Calculations on a surface W atom (bonded to 2 O and 10 W; 1.1 Å below the surface's top heavy atom; one of 8 alike) of W(110) surface with a 1/2 ML (2×1) oxygen overlayer in threefold sites with RPBE ΔSCF on r²SCAN+rVV10 geometries (remark: its lab check passed, but had no case like this) yield a W 4f7/2 binding energy (referenced to the Fermi level, calibrated to one measured line) of 31.72 eV and a W 4f7/2 BE shift from the substrate signal of 0.33 eV.